{"formula": "cristobalite-like germanium diselenide", "sg": "I-42d", "case": "Ir at the Ge position", "xc": "HSE06", "nearest-neighbor Ir-Se distance (charge state +1) [Å]": 2.31, "displacement of Ir from the lattice site in charge state +1 [Å]": 0.02, "nearest-neighbor Ir-Se distance (charge state 0) [Å]": 2.33, "displacement of Ir from the lattice site in charge state 0 [Å]": 0.18, "nearest-neighbor Ir-Se distance (charge state -1) [Å]": 2.34, "displacement of Ir from the lattice site in charge state -1 [Å]": 0.44}